DFT results

PBE0-D3(BJ)//ωB97X-D3(BJ) gives dissociative electron attachment to gas-phase Si2F6 yielding SiF3⁻ + SiF3 (parent molecule: hexafluorodisilane) (remark: not checked against measurements) a minimum energy thermochemically required for the reaction at 0 K of 1.24 eV.